{"compound": "monoclinic Hg3MgS3Se", "space_group": "Pm", "system": "(001) plane strained biaxially by +2%, remaining dimensions unchanged", "method": "SevenNet-0 (machine-learned potential)", "strain energy [meV per atom]": 6.723, "half-trace of the in-plane stress tensor (compression negative) [GPa]": 1.924}
{"compound": "Ge2Si3C5", "space_group": "P3m1", "system": "+1.5% biaxial strain in the (0001) plane", "method": "GFN1-xTB (tight binding)", "strain energy [meV per atom]": 7.182, "half-trace of the in-plane stress tensor (compression negative) [GPa]": 6.386}
{"compound": "monoclinic W2GaCuO8", "space_group": "P2", "system": "(001) plane strained biaxially by -4.5%, remaining dimensions unchanged", "method": "MACE-MPA-0 (machine-learned potential)", "strain energy [meV per atom]": 53.14, "half-trace of the in-plane stress tensor (compression negative) [GPa]": -18.71}
{"compound": "beta-Sn3N4", "space_group": "P63/m", "system": "+2% (11-20) biaxial strain", "method": "LDA", "strain energy [meV per atom]": 7.828, "half-trace of the in-plane stress tensor (compression negative) [GPa]": 3.860}
{"compound": "In3AlGaAs5", "space_group": "Cm", "system": "+1% uniaxial strain along [010], other dimensions held", "method": "PET-MAD-S 1.6 (machine-learned potential)", "strain energy [meV per atom]": 0.858, "tension-positive uniaxial stress [GPa]": 1.032}
{"compound": "ZrO2", "space_group": "P42/nmc", "system": "+2% biaxial strain in the (110) plane", "method": "PBEsol", "strain energy [meV per atom]": 10.03, "half-trace of the in-plane stress tensor (compression negative) [GPa]": 7.268}
{"compound": "monoclinic ordered In0.75Al0.25N", "space_group": "C2/m", "system": "+2% axial strain along [001] at fixed cross-section", "method": "PET-OMAD-S (machine-learned potential)", "strain energy [meV per atom]": 3.704, "tension-positive uniaxial stress [GPa]": 4.887}
{"compound": "hexagonal Pb3CuZr5", "space_group": "P63/mcm", "system": "+1% (10-10) biaxial strain", "method": "EAM (force field)", "strain energy [meV per atom]": -1.637, "half-trace of the in-plane stress tensor (compression negative) [GPa]": -0.822}
{"compound": "rhombohedral Bi2Sb2Se3Te3", "space_group": "R3m", "system": "(0001) plane strained biaxially by +2%, remaining dimensions unchanged", "method": "MACE-MPA-0+D3(BJ) (machine-learned potential)", "strain energy [meV per atom]": 6.599, "half-trace of the in-plane stress tensor (compression negative) [GPa]": 1.671}
{"compound": "orthorhombic Ni4PdPtFe2", "space_group": "Pmmm", "system": "-2% (001) biaxial strain", "method": "PET-OMat-S (machine-learned potential)", "strain energy [meV per atom]": 7.425, "half-trace of the in-plane stress tensor (compression negative) [GPa]": -4.756}
{"compound": "high-temperature clinoenstatite (MgSiO3)", "space_group": "C2/c", "system": "+3% (001) biaxial strain", "method": "r²SCAN", "remark": "doubtful", "strain energy [meV per atom]": 11.29}
{"compound": "orthorhombic SiO2", "space_group": "P212121", "system": "+0.75% (100) biaxial strain", "method": "PET-OMAD-S (machine-learned potential)", "strain energy [meV per atom]": 0.243, "half-trace of the in-plane stress tensor (compression negative) [GPa]": 0.329}
{"compound": "monoclinic Ge9Sn2Si", "space_group": "Cm", "system": "uniaxial strain ε = +0.75% along [001]", "method": "SevenNet-l3i5 (machine-learned potential)", "strain energy [meV per atom]": 0.278, "tension-positive uniaxial stress [GPa]": 0.468}
{"compound": "ReO3-type AlF3", "system": "(001) plane strained biaxially by +2%, remaining dimensions unchanged", "method": "PET-MAD-S 1.6 (machine-learned potential)", "strain energy [meV per atom]": 9.522, "half-trace of the in-plane stress tensor (compression negative) [GPa]": 6.236}
{"compound": "B2 IrAl", "space_group": "Pm-3m", "system": "-2% uniaxial strain along [111]", "method": "LDA", "strain energy [meV per atom]": 6.456, "tension-positive uniaxial stress [GPa]": -7.987}
{"compound": "orthorhombic ordered CdS0.5Se0.5", "space_group": "I212121", "system": "+1% (001) biaxial strain", "method": "PET-OMat-S (machine-learned potential)", "strain energy [meV per atom]": 0.740, "half-trace of the in-plane stress tensor (compression negative) [GPa]": 0.430}
{"compound": "rhombohedral Ti2CoMgO6", "space_group": "R3", "system": "uniaxial strain ε = +3.6% along [1-100]", "method": "PET-OMat-S (machine-learned potential)", "strain energy [meV per atom]": 8.746, "tension-positive uniaxial stress [GPa]": 7.308}
{"compound": "orthorhombic Ti3SrBa2O9", "space_group": "Cmmm", "system": "+2% (001) biaxial strain", "method": "r²SCAN", "strain energy [meV per atom]": 10.04, "half-trace of the in-plane stress tensor (compression negative) [GPa]": 6.490}
{"compound": "WVS2Te2", "space_group": "P3m1", "system": "+3% biaxial strain in the (0001) plane", "method": "LDA", "remark": "doubtful: it includes the strain energy of another functional's geometry", "strain energy [meV per atom]": 30.61}
{"compound": "tetragonal Sn4PbSe5", "space_group": "I4/mmm", "system": "uniaxial strain ε = +2.25% along [100]", "method": "SCAN", "strain energy [meV per atom]": 2.038, "tension-positive uniaxial stress [GPa]": 1.113}
{"compound": "trigonal BaSb2O6", "space_group": "P-31m", "system": "(11-20) plane strained biaxially by -3.6%, remaining dimensions unchanged", "method": "PET-MAD-S 1.6 (machine-learned potential)", "strain energy [meV per atom]": 28.92, "half-trace of the in-plane stress tensor (compression negative) [GPa]": -8.815}
{"compound": "gahnite (Al2ZnO4)", "system": "-2.4% axial strain along [001] at fixed cross-section", "method": "MACE-MPA-0 (machine-learned potential)", "strain energy [meV per atom]": 5.094, "tension-positive uniaxial stress [GPa]": -7.054}
{"compound": "CdZn2Se3", "space_group": "P3m1", "system": "+1% uniaxial strain along [11-20]", "method": "Stillinger-Weber (force field)", "strain energy [meV per atom]": 0.687, "tension-positive uniaxial stress [GPa]": 0.907}
{"compound": "GeSSe", "system": "sheet, -3% biaxial strain in its plane", "method": "PBE", "remark": "doubtful", "strain energy [meV per atom]": 21.01}
{"compound": "Sb4SeTe5", "system": "sheet, +1% biaxial strain in its plane", "method": "PET-MAD-S 1.6 (machine-learned potential)", "strain energy [meV per atom]": 1.414, "mean in-plane stress (σ_xx + σ_yy)/2 (negative in compression) [N/m]": 0.711}
{"compound": "tetragonal Ti2ZrSr3O9", "space_group": "P4/mmm", "system": "(001) plane strained biaxially by +2.4%, remaining dimensions unchanged", "method": "rigid-ion Morse (force field)", "strain energy [meV per atom]": 17.37, "half-trace of the in-plane stress tensor (compression negative) [GPa]": 8.358}
{"compound": "Zn2SSe", "space_group": "P3m1", "system": "-1% biaxial strain in the (0001) plane", "method": "Stillinger-Weber (force field)", "strain energy [meV per atom]": 1.838, "half-trace of the in-plane stress tensor (compression negative) [GPa]": -1.402}
{"compound": "monoclinic MoVTi2N4", "space_group": "Cm", "system": "(010) plane strained biaxially by +3.6%, remaining dimensions unchanged", "method": "PET-MAD-S 1.6 (machine-learned potential)", "strain energy [meV per atom]": 40.83, "half-trace of the in-plane stress tensor (compression negative) [GPa]": 17.21}
{"compound": "rhombohedral LaAgNCl", "space_group": "R3m", "system": "+1% (0001) biaxial strain", "method": "LDA", "strain energy [meV per atom]": 1.702, "half-trace of the in-plane stress tensor (compression negative) [GPa]": 1.414}
{"compound": "orthorhombic ordered PtGe0.5Si0.5", "space_group": "Pmc21", "system": "+1% (001) biaxial strain", "method": "MACE-MPA-0 (machine-learned potential)", "strain energy [meV per atom]": 2.089, "half-trace of the in-plane stress tensor (compression negative) [GPa]": 2.086}
{"compound": "Ni2GeSi", "space_group": "P21", "system": "+1% biaxial strain in the (001) plane, other dimensions held", "method": "PET-MAD-S 1.6 (machine-learned potential)", "remark": "doubtful: it relaxed to a cell whose proportions differ from the given one's by over 8%", "strain energy [meV per atom]": 2.346, "half-trace of the in-plane stress tensor (compression negative) [GPa]": 3.013}
{"compound": "monoclinic NiCo2FeB4", "space_group": "Pm", "system": "-3% (100) biaxial strain", "method": "MACE-MPA-0 (machine-learned potential)", "strain energy [meV per atom]": 20.94, "half-trace of the in-plane stress tensor (compression negative) [GPa]": -14.77}